Simulation summary

At the BEEF-vdW level, Sn substituting for Ga in Hf2GaC in R3m (1 in 7) shows a density of electronic states g(E) within roughly 0.4 eV on either side of the Fermi level of 0.336 states/eV per atom. At the HSE06 level, a (010)-oriented surface of Ga2Al3As4Sb in Imm2 (slab thickness = 4.1 Å) shows a γ_surf of 0.57 J m⁻². According to PBEsol, a neutral silicon-on-carbon antisite (site 1 of 6) in Ta2NbSi3C6 in P3m1 (36-atom simulation cell, with respect to the elemental phases) has an E_f of 2.23 eV. According to r2SCAN+D4, a (110)-oriented surface of MgCdTe2 in Pmc21 (slab thickness = 4.0 Å) has an ionization potential (IP) of 5.78 eV. According to HSE06+D3, Zr2SO3I4 in P1 has a computed energy gap of 3.09 eV. According to HSE06, a neutral missing zinc atom in MgTi2Pd4Zn in R-3m (32-atom supercell) has a density of electronic states g(E) within roughly 0.4 eV on either side of the Fermi level of 0.629 states/eV per atom. At the PBEsol level, a (100)-oriented surface of Sr2Cu2CoO2S2 in I4/mmm (slab thickness = 7.6 Å) shows a γ_surf of 0.91 J m⁻². At the r2SCAN level, a (10-11)-oriented surface of PdNi2Si4 in R-3m (slab thickness = 12.6 Å) shows a work function φ of 4.87 eV. According to SCAN+rVV10, a (100)-oriented surface of LaAg2Si2 in I4/mmm (slab thickness = 4.3 Å) has a density of electronic states g(E) within roughly 0.2 eV on either side of the Fermi level of 0.396 states/eV per atom. At the PET-OMat-S (machine-learned potential) level, LaScCu3Ni in P3m1 shows a G_VRH of 16.60 GPa, a polycrystalline Young's modulus (Hill) of 46.61 GPa, a maximum phonon frequency at Γ (simulation cell) of 210.6 cm⁻¹, a mixing enthalpy with respect to P6/mmm LaScCu4 and P6/mmm LaScNi4 of -7.275 meV per atom, a Poisson's ratio from the Hill-averaged bulk and shear moduli of 0.404 and a polycrystalline longitudinal elastic wave velocity vl of 3.916 km/s. At the PBEsol level, V6CuAg3 in Amm2 (remark: doubtful: it relaxed to a cell whose proportions differ from the given one's by over 8%) shows a ΔHf of 0.13 eV per atom. According to PBEsol, a (11-20)-oriented surface of Zr2C in R-3m (slab thickness = 5.0 Å) has a computed energy gap of 0.00 eV. At the mTASK level, a (0001)-oriented surface of La8Ir3 in R-3 (slab thickness = 8.1 Å) shows a work function φ of 1.32 eV. At the PBEsol level, a (100)-oriented surface of La2Zn2In in P4/mbm (slab thickness = 10.8 Å) shows a work function φ of 2.94 eV. According to PBEsol, LaBiO4 in C2/c has a lowest optical phonon frequency at Γ (imaginary shown as negative) of 91.69 cm⁻¹. According to HSE06, neutral oxygen in an interstitial position in Ti2TaW2N5 in P3m1 (40-atom simulation cell, with respect to the elemental phases) (remark: doubtful: it includes the strain energy of another functional's geometry) has an E_f of 0.10 eV.